DFT results

- Cs2TeCl4I2 [I4/m]: SevenNet-0+D3(BJ) (machine-learned potential) (remark: doubtful: it relaxed to a cell whose proportions differ from the given one's by over 8%) lowest optical phonon at the zone centre (negative if imaginary) 12.97 cm⁻¹